Computed values

HSE predicts that the (11-20) surface of BeZnS2 in Cm (3.6 Å film) has a mean distance to the nearest neighbour of 2.070 Å, a distance between the film's outermost nuclei of 2.315 Å and a shortest distance between two atoms of 2.001 Å.

r²SCAN predicts that the (110) surface plane of B2 ZnSc in Pm-3m, cubic (d_slab = 4.7 Å) has a mean distance to the nearest neighbour of 2.765 Å, a distance between the film's outermost nuclei of 2.349 Å and a shortest distance between two atoms of 2.765 Å.

r²SCAN gives the (110) surface plane of cubic TcCs2Br6 in Fm-3m, cubic (d_slab = 14.8 Å) a mean distance to the nearest neighbour of 2.783 Å, a distance between the film's outermost nuclei of 14.78 Å and a shortest distance between two atoms of 2.492 Å.

r²SCAN gives the (11-20) surface of Mg4Pt2InAl in P-6m2 (9.0 Å film) a mean distance to the nearest neighbour of 2.663 Å, a distance between the film's outermost nuclei of 8.191 Å and a shortest distance between two atoms of 2.421 Å.

r²SCAN gives the (001) surface plane of orthorhombic LaLiGe2 in Pnma, orthorhombic (d_slab = 10.8 Å) a mean distance to the nearest neighbour of 2.695 Å, a distance between the film's outermost nuclei of 9.557 Å and a shortest distance between two atoms of 2.544 Å.

r²SCAN predicts that the (001) surface plane of monoclinic Ni6RhZr2 in C2/m, monoclinic (d_slab = 18.0 Å) has a mean distance to the nearest neighbour of 2.449 Å, a distance between the film's outermost nuclei of 16.17 Å and a shortest distance between two atoms of 2.314 Å.

r²SCAN gives the (111) surface plane of vacancy-ordered double perovskite Cs2TeCl6 (d_slab = 12.0 Å) a mean distance to the nearest neighbour of 2.801 Å, a distance between the film's outermost nuclei of 9.056 Å and a shortest distance between two atoms of 2.544 Å.

GGA-PBEsol gives a (100) film of Ta4Co5 (about 12 Å thick ({110} on the underlying cubic axes), with Rh for the outermost Co) a mean distance to the nearest neighbour of 2.502 Å, a height between the outermost atoms of 11.21 Å and a distance from a replaced site to the nearest atom of the rest of the film of 2.529 Å.

r²SCAN gives the (10-10) surface plane of trigonal ZrMgSb2 in P-3m1, trigonal (d_slab = 3.5 Å) a mean distance to the nearest neighbour of 2.881 Å, a distance between the film's outermost nuclei of 2.057 Å and a shortest distance between two atoms of 2.876 Å.

r²SCAN predicts that the (100) surface plane of orthorhombic Al5NiPtBa in Imm2, orthorhombic (d_slab = 8.2 Å) has a mean distance to the nearest neighbour of 2.542 Å, a distance between the film's outermost nuclei of 6.658 Å and a shortest distance between two atoms of 2.296 Å.

r²SCAN predicts that the (100) surface of Zr8Au in I4/mmm (9.6 Å film) has a mean distance to the nearest neighbour of 2.975 Å, a distance between the film's outermost nuclei of 7.811 Å and a shortest distance between two atoms of 2.767 Å.

HSE predicts that the (100) surface plane of tetragonal MoFr2OCl5 in I4mm, tetragonal (d_slab = 7.3 Å) has a mean distance to the nearest neighbour of 2.493 Å, a distance between the film's outermost nuclei of 6.779 Å and a shortest distance between two atoms of 1.661 Å.

GGA-PBEsol predicts that the (001) surface of NiFe2Se4 in C2/m (10.4 Å film) has a mean distance to the nearest neighbour of 2.305 Å, a distance between the film's outermost nuclei of 9.957 Å and a shortest distance between two atoms of 2.215 Å.

r²SCAN gives the (010) surface of Ag2Cu7Al3 in Imm2 (16.6 Å film) a mean distance to the nearest neighbour of 2.556 Å, a distance between the film's outermost nuclei of 15.12 Å and a shortest distance between two atoms of 2.510 Å.

HSE gives the (110) surface plane of orthorhombic La2MgO4 in Cmce, orthorhombic (d_slab = 5.0 Å) a mean distance to the nearest neighbour of 2.093 Å, a distance between the film's outermost nuclei of 4.265 Å and a shortest distance between two atoms of 1.947 Å.

GGA-PBEsol predicts that the (001) surface plane of trirutile V2WO6 (d_slab = 8.6 Å) has a mean distance to the nearest neighbour of 1.871 Å, a distance between the film's outermost nuclei of 7.154 Å and a shortest distance between two atoms of 1.822 Å.

r²SCAN predicts that the (101) surface of Y5GaAl4 in P4/mmm (10.5 Å film) has a mean distance to the nearest neighbour of 3.040 Å, a distance between the film's outermost nuclei of 9.496 Å and a shortest distance between two atoms of 2.939 Å.

r²SCAN gives the (010) surface plane of monoclinic BiInS2 in C2/m, monoclinic (d_slab = 7.4 Å) a mean distance to the nearest neighbour of 2.582 Å, a distance between the film's outermost nuclei of 6.048 Å and a shortest distance between two atoms of 2.476 Å.

r²SCAN gives the (110) surface plane of chalcopyrite InAgSe2 in I-42d, tetragonal (d_slab = 4.3 Å) a mean distance to the nearest neighbour of 2.541 Å, a distance between the film's outermost nuclei of 3.199 Å and a shortest distance between two atoms of 2.536 Å.

GGA-PBEsol gives the (0001) surface plane of hexagonal Sn2V in P6_422, hexagonal (d_slab = 4.9 Å) a mean distance to the nearest neighbour of 2.827 Å, a distance between the film's outermost nuclei of 2.707 Å and a shortest distance between two atoms of 2.827 Å.

r²SCAN predicts that the (001) surface plane of monoclinic PtCoSi2 in P2_1, monoclinic (d_slab = 14.1 Å) has a mean distance to the nearest neighbour of 2.337 Å, a distance between the film's outermost nuclei of 13.31 Å and a shortest distance between two atoms of 2.241 Å.

GGA-PBEsol predicts that the (110) surface plane of cubic Zn2NiCo in Fm-3m, cubic (d_slab = 6.0 Å) has a mean distance to the nearest neighbour of 2.420 Å, a distance between the film's outermost nuclei of 4.203 Å and a shortest distance between two atoms of 2.382 Å.

r²SCAN gives the (110) surface plane of tetragonal Ni4Pt5 in I4/mmm, tetragonal (d_slab = 22.7 Å) a mean distance to the nearest neighbour of 2.611 Å, a distance between the film's outermost nuclei of 20.83 Å and a shortest distance between two atoms of 2.534 Å.

GGA-PBEsol gives the (110) surface of FePt2 in I4/mmm (9.6 Å film) a mean distance to the nearest neighbour of 2.584 Å, a distance between the film's outermost nuclei of 7.614 Å and a shortest distance between two atoms of 2.565 Å.